Calculated properties

Crystal; Symmetry; Case; Method; Remark; Result
gaseous CoCp(py)⁺; -; quartet, cation of: (cyclopentadienyl)(pyridine)cobalt; ωB97X-D3(BJ); -; "net Hirshfeld charge on the Co atom 0.43 e; Cp ligand charge (Hirshfeld) 0.14 e; Hirshfeld partial charge on the C5H5N ligand 0.42 e; Hirshfeld spin population on the Co atom 2.58; Hirshfeld spin population ρ_s(Cp) 0.36; Hirshfeld spin density on py 0.06"
boron arsenide (BAs); F-43m; Li_i at the 30° As-core Shockley partial, Burgers vector 1/6⟨112⟩, line along ⟨110⟩, glide plane (111), core structure: glide set, with its core atoms paired along the line, one defect per 13.5 Å of line; DFT-r2SCAN; "this method missed its lab check in Si; the core shifts or is rebuilt, so it depends on the defects' spacing; includes the potential of a charged line, which depends on the cell"; "defect–dislocation binding energy at E_F = E_V + 0.11 eV, positive for attraction 0.22 eV; defect–dislocation binding energy at E_F = E_V + 0.7 eV, positive for attraction 1.13 eV"
the reaction AlClI* → AlCl* + I* on Al-terminated D023-ZrAl3(110); -; -; harmonic transition-state theory on RPBE//rev-vdW-DF2; -; "log10(k_f/s⁻¹) at 200 °C 11.4; log10(k_f/s⁻¹) at 300 °C 11.6; log10(k_f/s⁻¹) at 400 °C 11.8; log₁₀(k_−1/s⁻¹), reverse step, per site with θ = 1 for each reacting adsorbate, T = 300 °C 10.8"
monoclinic hafnia; -; interstitial hydrogen paired with a titanium-on-hafnium substitution, total spin moment of 0 μB in the +1 charge state and 1 μB in the 0 charge state, with a metastable structure in the +1 charge state; DFT-r2SCAN; such energies were too low in their lab check; "vertical emission energy for radiative electron capture at charge state +1 0.78 eV; vertical defect-to-conduction-band transition energy, initial charge 0 2.63 eV"
amorphous In-Ga-Zn oxide (In:Ga:Zn = 10:1:1); -; O atom (bonded to 3 In at 2.08 to 2.14 Å), defect-free, quenched sample 6; HSE06 on r²SCAN geometries; "such values missed their lab check; a learned potential made the glass; the sign means little, as η is near 1"; nuclear quadrupole coupling constant C_Q of ¹⁷O -5.47 MHz
CH3CH(CH3)OH adsorbed on Ru(0001) precovered with 0.6 cymene per nm²; -; 1.59 nm² cell, cymene: p-cymene; RPBE//rev-vdW-DF2; the same calculation in rev-vdW-DF2 missed its lab check on clean surfaces; adsorption energy, with more negative values meaning stronger binding 0.11 eV
amorphous SiO2 on amorphous InGaZnO4; -; "In atom (bonded to 4 O at 1.98 to 2.32 Å; 2.9 Å from the defect's centre; 1.6 Å into the amorphous SiO2 from the interface) at an O vacancy with added N (charge +5; 0.5 Å into the amorphous InGaZnO4 from the interface) in a stack"; DFT-HSE06; "one small model of the interface; includes a wider rearrangement of the stack; an unsure alignment; atoms move off their sites; the passivant doesn't stay bonded at the defect"; q_IAO(In) in the ground state 1.37 e
OH-terminated α-cristobalite SiO2(101) bearing 4.9 single Si–OH groups per square nanometer; -; "C atom (bonded to 3 H and C; one of 10 alike) of intact adsorbed Sr(C5Me5)2, coverage = 0.61/nm2"; r²SCAN ΔSCF on r²SCAN+rVV10 geometries; "not checked against measurements; at best metastable, as a reacted form is lower"; "core-level C 1s binding-energy shift (relative to C bonded to 3 H and C in gaseous Sr(C5Me5)2) -1.02 eV; initial-state part of the C 1s shift (relative to C bonded to 3 H and C in gaseous Sr(C5Me5)2) -0.20 eV; final-state (screening) part of the C 1s shift (relative to C bonded to 3 H and C in gaseous Sr(C5Me5)2) -0.82 eV"